Computed values

1. CuSc5Se8 (F-43m): r2SCAN nearest neighbours (Cu–Se) 2.46 Å, nearest neighbours (Sc–Se) 2.56 Å
2. Ti2Rh3Al (P-3m1): r2SCAN nearest neighbours (Rh–Al) 2.55 Å, nearest neighbours (Ti–Rh) 2.59 Å
3. bcc Ag: r2SCAN nearest neighbours (Ag–Ag) 2.83 Å
4. Sr3Al2TaO9 (P-3m1): r2SCAN nearest neighbours (Al–O) 1.91 Å, nearest neighbours (Ta–O) 1.97 Å, nearest neighbours (Sr–O) 2.68 Å
5. Na6Mn3Cl14 (P3): r2SCAN+U+rVV10 nearest neighbours (Mn–Cl) 2.30 Å, nearest neighbours (Na–Cl) 2.68 Å
6. IrIn6 (P4/mmm): r2SCAN nearest neighbours (Ir–In) 2.76 Å, nearest neighbours (In–In) 3.10 Å
7. Sc3Mg2Pd3 (Immm): r2SCAN nearest neighbours (Mg–Pd) 2.77 Å, nearest neighbours (Sc–Pd) 2.77 Å
8. InTi2F8 (Immm): r2SCAN+U nearest neighbours (Ti–F) 1.79 Å, nearest neighbours (In–F) 2.85 Å
9. TlGeIBr2 (Cm): r2SCAN+rVV10 nearest neighbours (Ge–Br) 2.55 Å, nearest neighbours (Ge–I) 2.77 Å, nearest neighbours (Tl–Br) 3.35 Å
10. Sc4PdCu2Zn (R-3m): r2SCAN nearest neighbours (Sc–Cu) 2.78 Å, nearest neighbours (Sc–Pd) 2.81 Å, nearest neighbours (Sc–Zn) 2.85 Å
11. SrLa2Se4 (Pnma): r2SCAN+rVV10 nearest neighbours (La–Se) 2.90 Å, nearest neighbours (Sr–Se) 3.18 Å
12. Fr2SnI6 (Fm-3m): r2SCAN+rVV10 nearest neighbours (Sn–I) 2.88 Å, nearest neighbours (Fr–I) 4.13 Å
13. SrGe2O5 (Cmce): r2SCAN nearest neighbours (Ge–O) 1.73 Å, nearest neighbours (Sr–O) 2.67 Å
14. Sr6Bi3P (P21/c): r2SCAN+rVV10 nearest neighbours (Sr–P) 2.98 Å, nearest neighbours (Sr–Bi) 3.24 Å
15. CsTlGa2Br8 (R-3): r2SCAN+rVV10 nearest neighbours (Ga–Br) 2.33 Å, nearest neighbours (Tl–Br) 3.31 Å, nearest neighbours (Cs–Br) 3.73 Å
16. Ce2USe4 (I-42d): r2SCAN+rVV10 nearest neighbours (U–Se) 3.01 Å, nearest neighbours (Ce–Se) 3.02 Å
17. CuGa3 (P4/mmm): r2SCAN nearest neighbours (Cu–Ga) 2.61 Å, nearest neighbours (Ga–Ga) 2.82 Å
18. FeRh9Zn2 (P4/mmm): r2SCAN nearest neighbours (Fe–Rh) 2.66 Å, nearest neighbours (Rh–Rh) 2.66 Å, nearest neighbours (Rh–Zn) 2.68 Å
19. C23H14O (P-1): r2SCAN+rVV10 nearest neighbours (C–H) 1.08 Å, nearest neighbours (C–O) 1.23 Å, nearest neighbours (C–C) 1.36 Å
20. RbTlPuF6 (P-31c): r2SCAN+U nearest neighbours (Pu–F) 2.16 Å, nearest neighbours (Tl–F) 2.79 Å, nearest neighbours (Rb–F) 2.85 Å
21. Pd3Zn5 (Fmmm): r2SCAN nearest neighbours (Pd–Zn) 2.63 Å
22. Cu2AlSe2S (Cc): r2SCAN nearest neighbours (Al–S) 2.25 Å, nearest neighbours (Cu–S) 2.25 Å, nearest neighbours (Cu–Se) 2.38 Å, nearest neighbours (Al–Se) 2.40 Å
23. Rb2SBr6 (Fm-3m): r2SCAN+rVV10 nearest neighbours (S–Br) 2.50 Å, nearest neighbours (Rb–Br) 3.65 Å
24. Mn6Ga2CN (Fm-3m): r2SCAN nearest neighbours (Mn–C) 1.97 Å, nearest neighbours (Mn–N) 1.99 Å, nearest neighbours (Mn–Ga) 2.80 Å